Calculated properties

short-circuited HfN(111)/Al₀.₆₇Sc₀.₃₃N(0001)/HfN(111) capacitor with a wurtzite film and Hf-terminated electrodes, 8-cation-plane alloy film, zigzag-chain minority-cation order, HfN (rock salt) strained to match, abrupt contacts, single-domain state, planes indexed from the contact P points away from; r2SCAN+rVV10 (remark: not checked against measurements); density of states at the Fermi level in cation plane 1 0.061 per eV per cation; density of states at the Fermi level in cation plane 2 0.0079 per eV per cation; density of states at the Fermi level in cation plane 3 0.0013 per eV per cation; density of states at the Fermi level in cation plane 4 0.00026 per eV per cation; density of states at the Fermi level in cation plane 5 0.00029 per eV per cation; density of states at the Fermi level in cation plane 6 0.0013 per eV per cation
bare TiN(100) slab, HCOOH adsorbed, surface cell area 1.16 nm²; transition-state theory on rev-vdW-DF2//r2SCAN+rVV10 (remark: not checked against measurements); Arrhenius activation energy of molecular desorption (250 °C) 0.98 eV; log10 of the rate constant of molecular desorption in s⁻¹ (150 °C) 5.4; log10 of the rate constant of molecular desorption in s⁻¹ (250 °C) 7.7; log10 of the rate constant of molecular desorption in s⁻¹ (350 °C) 9.2; log10 of the rate constant of molecular desorption in s⁻¹ (450 °C) 10.3